Calculated properties

Crystal	Space group	System	Theory	Result
VSeTe	-	freestanding sheet	DFT-PBEsol	work function 5.05 eV
VWN	P4/nmm	-	PET-OMAD-S (machine-learned potential)	elastic constant C44 115.4 GPa; Poisson's ratio (Hill average) 0.306; longitudinal speed of sound in a polycrystal 6.172 km/s; transverse speed of sound in a polycrystal 3.263 km/s; elastic Debye temperature 490.3 K
GaBiN2	R-3m	-	PET-MAD-S 1.6 (machine-learned potential)	elastic constant C44 69.23 GPa; Poisson's ratio (Hill average) 0.373; longitudinal speed of sound in a polycrystal 4.987 km/s; transverse speed of sound in a polycrystal 2.243 km/s; elastic Debye temperature 322.2 K
RuMgP2	R3m	-	vdW-DF	volume 22.0 Å³ per atom